DFT results

crystal, case, functional, longest Co-P bond length within the adsorbate [Å], longest F-P bond length within the adsorbate [Å], Co-H bond length within the adsorbate [Å]
"CoH(PF3)4(ads) on (Co,Si)-terminated CoSi(100) with PF3(ads) already present at 2.6 nm⁻²", 1.56 nm² surface supercell, rev-vdW-DF2, 2.08, 1.59, 1.51